MoOF (space group C2/m)
functional: r2SCAN+U+rVV10
effective hole mass parallel to b: 3.0 m_e
hole effective mass along [001]: 3.8 m_e

Cs3Na2AgF9 (space group P-3m1)
functional: r²SCAN
average QTAIM atomic volume of Cs: 32.4 Å³
average QTAIM atomic volume of Na: 8.3 Å³
average QTAIM atomic volume of Ag: 11.2 Å³
average QTAIM atomic volume of F: 15.7 Å³

FeMoTa6 (space group I4/mmm)
functional: r²SCAN
11 component of the elastic stiffness tensor in Voigt notation: 319 GPa
12 component of the elastic stiffness tensor in Voigt notation: 159 GPa
13 component of the elastic stiffness tensor in Voigt notation: 157 GPa
33 component of the elastic stiffness tensor in Voigt notation: 285 GPa
44 component of the elastic stiffness tensor in Voigt notation: 90.4 GPa
66 component of the elastic stiffness tensor in Voigt notation: 81.5 GPa

P4O6 (space group P21/m)
functional: r2SCAN+rVV10
effective mass of holes at 2° to the bc-plane normal: 3.7 m_e
effective hole mass parallel to b: 4.8 m_e
hole effective mass at 2° from the c axis: 8.6 m_e

HfIn2MgO6 (space group R3)
functional: r²SCAN
energy separation ΔE to the next valence band: 0.00 eV

Zn2LiNaBr6 (space group C2/c)
functional: r2SCAN+rVV10 shifted to the HSE06 gap
direct optical absorption onset E_onset at 1 μm⁻¹: 4.59 eV
computed E_onset − Eg: 0.12 eV
direct optical absorption onset E_onset at 10 μm⁻¹: 5.45 eV
direct absorption coefficient at 589 nm: 0.00 per μm
ideal solar cell efficiency for a 0.5 μm thick absorber with direct absorption only: 0.0 %

Nb3ZrB4 (space group Pmm2)
functional: r²SCAN
reflectivity at 450 nm: 45 %
reflectivity at 550 nm: 47 %
reflectivity at 633 nm: 50 %
reflectivity at 650 nm: 51 %

CuNaRb2Cl6 (space group Fm-3m)
functional: r2SCAN+rVV10
mean combined spin moment of each Cu atom and the polarization it induces: 2 μ_B

SiSeS (space group P21/c)
functional: HSE
computed electronic band gap: 3.7 eV

ThCu2Ba2S5 (space group C2/m)
functional: r²SCAN
bandgap pressure coefficient αP: -61.2 meV/GPa
computed derivative of the band gap with respect to ln V: 3.19 eV
computed direct band gap deformation potential ∂Eg,dir/∂ln V: 2.68 eV
bulk modulus: 52.1 GPa

SnIr5Mg2B2 (space group P4/mbm)
functional: r²SCAN
reflectivity at 450 nm: 45 %
reflectivity at 550 nm: 48 %
reflectivity at 633 nm: 46 %
reflectivity at 650 nm: 47 %

YAgO2 (space group Pnma)
functional: r²SCAN
Ag 4d electron count per atom (filled states): 9.7
Ag 4d-band center vs. VBM (occupied states): -3.28 eV
Y 4d electron count per atom (filled states): 1.2
Y 4d-band center vs. VBM (occupied states): -3.32 eV
O 2p electron count per atom (filled states): 5.0
O 2p-band center vs. VBM (occupied states): -2.79 eV

HfMn4Pt15 (space group P4/mmm)
functional: r2SCAN with spin–orbit coupling
magnetocrystalline anisotropy energy per unit volume: -0.46 MJ/m³
MAE: -0.22 meV per magnetic atom
spin magnetization μ₀M: 0.72 T

IrCoBa2 (space group R3m)
functional: r2SCAN+rVV10
optical absorption per unit volume of a small spherical particle in water between 400 and 700 nm: 17 μm²/μm³
optical absorption per unit volume of a small spherical particle in water between 700 and 1350 nm: 6.9 μm²/μm³

BiSrNaSe3 (space group P2_1/m)
functional: r2SCAN with spin–orbit coupling
hole-band spin splitting: 0.00 meV
linear-in-k valence-band spin-splitting parameter: 0.00 eV Å
spin splitting ΔCB: 0.00 meV
spin-splitting coefficient α for conduction electrons: 0.00 eV Å

Co3MnY2 (space group P6_3/mmc)
functional: r²SCAN
average QTAIM atomic volume of Y: 15.2 Å³
average QTAIM atomic volume of Mn: 16.2 Å³
average QTAIM atomic volume of Co: 17.3 Å³

Ga3Ge (space group P63/mmc)
functional: r²SCAN
Ga 4s electron count per atom (filled states): 1.3
barycentre of the filled part of the Ga 4s band referenced to the Fermi energy: -5.06 eV
Ga 4p electron count per atom (filled states): 1.7
barycentre of the filled part of the Ga 4p band referenced to the Fermi energy: -4.75 eV
Ge 4s electron count per atom (filled states): 1.5
barycentre of the filled part of the Ge 4s band referenced to the Fermi energy: -7.37 eV

Co2LaC2 (space group I4/mmm)
functional: r²SCAN
resistivity–mean free path product along the worst axis: 17.3 ×10⁻¹⁶ Ω m²

CsPb(BF4)Br2 (space group P-4m2)
functional: r²SCAN
r2SCAN Eg w/o SOC: 3.42 eV

WLaSrBaO6 (space group P-1)
functional: r2SCAN+U
11 component of the elastic stiffness tensor in Voigt notation: 189 GPa
12 component of the elastic stiffness tensor in Voigt notation: 120 GPa
13 component of the elastic stiffness tensor in Voigt notation: 93.1 GPa
22 component of the elastic stiffness tensor in Voigt notation: 181 GPa
23 component of the elastic stiffness tensor in Voigt notation: 81.5 GPa
33 component of the elastic stiffness tensor in Voigt notation: 209 GPa

Ga2Co3Dy (space group P6/mmm)
functional: r²SCAN
EFG Vzz (Ga): -9.84 ×10²¹ V/m²
η of the EFG at Ga: 0.81
magnitude of e²qQ/h at the Ga site: 40.7 MHz
maximum gallium nuclear quadrupole resonance (NQR) frequency: 22.5 MHz

FeBa2TeO6 (space group C2/m)
functional: r2SCAN+U
separation of the two highest valence bands in the VBM spin channel: 0.08 eV

Ra2GdCu2CoO7 (space group Pmmm)
functional: r2SCAN+U
EFG Vzz (Cu): -7.48 ×10²¹ V/m²
η of the EFG at Cu: 0.03
magnitude of e²qQ/h at the Cu site: 39.8 MHz
maximum copper nuclear quadrupole resonance (NQR) frequency: 19.9 MHz
EFG Vzz (Co): -12.2 ×10²¹ V/m²
η of the EFG at Co: 0.52

GaAl14Ge (space group Amm2)
functional: r²SCAN
reflectivity at 450 nm: 92 %
reflectivity at 550 nm: 92 %
reflectivity at 633 nm: 92 %
reflectivity at 650 nm: 92 %